DFT results

BaScBi in I4/mmm was studied in r2SCAN+rVV10, where its dNN(Sc–Bi) equals 3.16 Å and its dNN(Ba–Bi) equals 3.55 Å.
cubic Rb2Sr2(CO3)3 in I213 was studied in r2SCAN shifted to the HSE06 gap, where its long-wavelength index of refraction equals 1.60, its ε∞ equals 2.56, its refractive index at a wavelength of 589 nm equals 1.61, its Abbe coefficient equals 65, its threshold energy for direct absorption of 1 per micrometer equals 7.09 eV and its calculated onset–gap separation (E_onset − E_gap) equals 0.62 eV.
Within DFT-r2SCAN, tetragonal La2MgRh3As4 in P-4m2 is found to have an average interband contribution to Im(ε) in the 800–2500 nm range of 23.
Within DFT-r2SCAN, cubic KAg3S2 in Fd-3m is found to have an E_form of -0.49 eV/atom.